Computed values

Task: estimate the r2SCAN meta-GGA result for neutral V_Y in Y2ScGaN4 (C2/m) (supercell of 32 atoms).
Answer: average outward movement of the atoms coordinating the defect site 0.142 angstrom and maximum atomic displacement in the host lattice 0.390 angstrom

Task: estimate the r2SCAN meta-GGA result for CsHgBiF6 (P312) (remark: doubtful).
Answer: me* 8.38 mₑ

Task: estimate the HSE06 hybrid DFT result for W_Ca in CaY2Al9 (R-3m) (1 of 4 replaced) (remark: doubtful).
Answer: substitutional energy 2.8 eV

Task: estimate the DFT (PBEsol) result for Pd2Ni2Zn3 (R-3m).
Answer: formation energy per atom -0.3 eV atom⁻¹

Task: estimate the GAM result for MnCo3Ga4 (P4/mmm).
Answer: largest on-site spin moment 3.256 Bohr magnetons

Task: estimate the r2SCAN meta-GGA result for Si_Sb in ZrPd2Sb (P63/mmc) (1 of 8 replaced).
Answer: unit cell dimension a 4.419 angstrom, c lattice constant 8.727 angstrom, average distance from the dopant site to its 6 nearest neighbors 2.498 angstrom and volumetric strain based on volume per atom -1.299 %

Task: estimate the r2SCAN meta-GGA result for the (001) Sr5Ca2 surface (C2/c) (5.3 Å thick layer).
Answer: computed Eg 0.0 eV

Q: What does r2SCAN meta-GGA give for neutral V_Rb (12-fold site) in Rb5H3Cl2 (C2/m) (supercell of 30 atoms)?
A: The total spin magnetic moment of the cell is 1 Bohr magnetons and the largest on-site spin moment is 0.204 Bohr magnetons.

Task: estimate the r2SCAN+D3(BJ)-ATM result for the (100) SrPdAgAs2 surface (P4/nmm) (6.6 Å thick layer).
Answer: E_surf 1.0 J/m²

Task: estimate the HSE06 hybrid DFT result for the (10-10) MnCoGe surface (P63/mmc) (3.5 Å thick layer).
Answer: N(E) within ~0.2 eV of EF 0.397 states/eV per atom, spin polarization around the Fermi energy 10.85 % and largest on-site spin moment 4.002 Bohr magnetons

Task: estimate the HSE06 hybrid DFT result for Ni_Ge in Hf4Co7Ge6 (Im-3m) (1 of 12 replaced).
Answer: N(E) within ~0.4 eV of EF 0.141 states/eV per atom

Q: What does PBEsol+SOC give for P_As in Sc3AsS2 (P-3m1) (1 of 4 replaced)?
A: The substitutional energy is -0.4 eV.

Q: What does rev-vdW-DF2 give for the (001) Ba4GeBr4 surface (C2/m) (10.0 Å thick layer) (remark: doubtful: it includes the strain energy of another functional's geometry)?
A: The E_surf is 0.2 J/m².

Q: What does mBEEF give for Co2Pt (Pnma) (remark: doubtful: it includes the strain energy of another functional's geometry)?
A: The formation energy per atom is -0.2 eV atom⁻¹.

Task: estimate the DD-PBE0 result for N_O (site 2 of 4) in MgZrTa2O8 (P2) (1 of 16 replaced).
Answer: computed maximum gap around the Fermi energy 2.904 eV, computed HOMO-LUMO gap 2.904 eV, total spin magnetic moment of the cell 1 Bohr magnetons and largest on-site spin moment 0.548 Bohr magnetons

Task: estimate the r2SCAN meta-GGA result for Zr_Ca in Ca2PtZn3Ga4 (P-4m2) (1 of 8 replaced) (remark: doubtful).
Answer: substitutional energy 0.8 eV